DFT results

* a-SiO2 (4.1 OH/nm²), reaction [C5H9O2]* + HfCl4 → Cl* + [C5H9O2]HfCl3 at a full inhibitor layer of pivalic acid (bound by tBuCOOH + OH* → C5H9O2* + H2O; 2.8 per nm²), less one molecule per cell,, slab cell with a surface area of 1.45 nm²: ωB97M-V//r2SCAN+rVV10 (remark: not checked against measurements; one patch of a glass that a learned potential made; the slab has a lower form) apparent activation energy relative to the separated reactants 0.25 eV, transition-state energy relative to the adsorbed state 1.53 eV, ΔEr for forming the adsorbed products from the non-interacting reactants -0.55 eV, ΔE_rxn (separated reactants → separated products) 0.21 eV
* bare ruthenium(0001), reaction HfCpCl3 → Hf(C5H5)Cl2* + Cl* (HfCpCl3 = trichloro(cyclopentadienyl)hafnium) at a full inhibitor layer of aniline (bound by aniline → C6H6N* + ½ H2; 1.9 per nm²), less one molecule per cell,, slab cell with a surface area of 1.57 nm²: optB88-vdW//r2SCAN+rVV10 (remark: not checked against measurements; an unconfirmed saddle) apparent activation energy relative to the separated reactants -2.27 eV, shift of the transition-state energy by the inhibitor, inhibited less uninhibited surface, each at its best site 0.01 eV